First-principles data

compound	case	theory	remark	result
aqueous cleavage of the Si-O bond of Si(CH2NH2)(OH)2-OSiH3 (a cluster model of a low-k film or a silane's monolayer) by F⁻	with 3 extra explicit water molecules and 1 M etchant, via an associative route	ωB97M-V/SMD//B3LYP-D4	this method missed its lab check	Gibbs free energy barrier at 25 °C (largest rise from the reactants or any preceding minimum) 42.7 kJ mol⁻¹; log₁₀(k_TST/s⁻¹) per bond (25 °C, [etchant] = 1 M) 5.3; log10 k_Eyring (second order, per bond, k in L mol⁻¹ s⁻¹, dilute limit, 25 °C) 6.1
the aqueous cleavage of the Si-Si bond of Si(OH)3-SiH3 (a cluster model of silicon) by water	no further explicit waters, etchant at 1 mol/L, direct path with no adduct	DLPNO-CCSD(T)/CBS//B3LYP-D4 plus ωB97M-V/SMD solvation	this method missed its lab check	Gibbs free energy barrier at 25 °C (largest rise from the reactants or any preceding minimum) 159.5 kJ mol⁻¹; log10 of the reaction rate per bond in 1/s from the Eyring equation for pure water at 25 °C -15.2
Si-O bond breaking by NH₃(aq) in SiO₂ modeled as a Si(OH)₃-OSiH₃ cluster	with 3 extra explicit water molecules and 1 M etchant, via an associative route	ωB97M-V/SMD//B3LYP-D4	this method missed its lab check	Gibbs free energy barrier at 25 °C (largest rise from the reactants or any preceding minimum) 114.7 kJ mol⁻¹; log₁₀(k_TST/s⁻¹) per bond (25 °C, [etchant] = 1 M) -7.3; log10 k_Eyring (second order, per bond, k in L mol⁻¹ s⁻¹, dilute limit, 25 °C) -7.3
aqueous cleavage of the In-O bond of In(OH)2(H2O)-OZn(OH)(H2O)2 (a cluster model of an oxide of In, Ga, Zn or Sn, such as IGZO or ITO) by water	hydrolytic cleavage in neat water with 3 additional explicit waters	ωB97M-V/C-PCM//B3LYP-D4	this method missed its lab check; the metal has fewer neighbors than in many solids, so may react far more easily than its film; the metal may hold too few waters; ωB97M-V's barriers on metals are below measured ones; forms with a further bridge, which can be much lower, were left out	Gibbs free energy barrier at 25 °C (largest rise from the reactants or any preceding minimum) 47.7 kJ mol⁻¹; log10 of the reaction rate per bond in 1/s from the Eyring equation for pure water at 25 °C 4.4
wet chemical oxidation of the Si-Si bond of SiH₂(OH)-SiH₂OH (Si cluster model) with aqueous H₂O₂	3 addl. explicit H2O, 1 M etchant, alt. path (not lowest found), stepwise oxidation	r2SCAN-D4/SMD//B3LYP-D4	this method missed its lab check	Gibbs free energy barrier at 25 °C (largest rise from the reactants or any preceding minimum) 57.8 kJ mol⁻¹
rupture of the Si–N linkage upon HF₂⁻ attack on SiF₃–NHSiH₃ (a molecular model of silicon nitride) in aqueous media	with 3 extra explicit water molecules and 1 M etchant, via an associative route other than the lowest route identified	r2SCAN-D4/SMD//B3LYP-D4	this method missed its lab check; the vibrations don't confirm a saddle; ωB97M-V's Si-N barriers are far below those from measured etch rates	Gibbs free energy barrier at 25 °C (largest rise from the reactants or any preceding minimum) 29.3 kJ mol⁻¹
Si-O scission by HF₂⁻(aq) in SiF₃-OSi(CH₃)₃ (silylated oxide/low-k cluster model)	with 3 extra explicit water molecules and 1 M etchant, via an associative route other than the lowest route identified	r2SCAN-D4/SMD//B3LYP-D4	this method missed its lab check; rough, as a constrained structure stands in for a saddle	Gibbs free energy barrier at 25 °C (largest rise from the reactants or any preceding minimum) 27.8 kJ mol⁻¹
the aqueous cleavage of the Ge-Ge bond of GeH(OH)2-GeH3 (a cluster model of germanium) by water	3 further explicit waters, in pure water, an alternative to the lowest path found, associative path	ωB97M-V/C-PCM//B3LYP-D4	this method missed its lab check; ωB97M-V's barriers for Ge and SiGe are far above those from measured etch rates	Gibbs free energy barrier at 25 °C (largest rise from the reactants or any preceding minimum) 149.4 kJ mol⁻¹
the aqueous cleavage of the Ge-H bond of Ge(SiH3)3-H (a cluster model of SiGe) by water	3 further explicit waters, in pure water, direct path with no adduct	ωB97M-V/SMD//B3LYP-D4	this method missed its lab check; ωB97M-V's barriers for Ge and SiGe are far above those from measured etch rates	Gibbs free energy barrier at 25 °C (largest rise from the reactants or any preceding minimum) 196.5 kJ mol⁻¹; log10 of the reaction rate per bond in 1/s from the Eyring equation for pure water at 25 °C -21.6
cleavage of the Si–O bond by the oxygen atom of NH₂OH in a Si(OH)F₂-OSiH₃ cluster representing SiO₂ in water	with 3 extra explicit water molecules and 1 M etchant, via an associative route other than the lowest route identified	ωB97M-V/SMD//B3LYP-D4	this method missed its lab check	Gibbs free energy barrier at 25 °C (largest rise from the reactants or any preceding minimum) 72.0 kJ mol⁻¹
aqueous cleavage of the B-N bond of B(OH)2-NHB(NH2)2 (a cluster model of boron nitride) by OH⁻	with 3 extra explicit water molecules and 1 M etchant, via an associative route	LC-ωPBE-D3(BJ)/SMD//B3LYP-D4	this method missed its lab check	Gibbs free energy barrier at 25 °C (largest rise from the reactants or any preceding minimum) 67.1 kJ mol⁻¹; log₁₀(k_TST/s⁻¹) per bond (25 °C, [etchant] = 1 M) 1.0
cleavage of the Si–O bond in Si(OH)₃-OH by aqueous H₂F₃⁻	with 3 extra explicit water molecules and 1 M etchant, via an associative route	DLPNO-CCSD(T)/CBS//B3LYP-D4 plus ωB97M-V/SMD solvation	this method missed its lab check	Gibbs free energy barrier at 25 °C (largest rise from the reactants or any preceding minimum) 48.3 kJ mol⁻¹; log₁₀(k_TST/s⁻¹) per bond (25 °C, [etchant] = 1 M) 4.3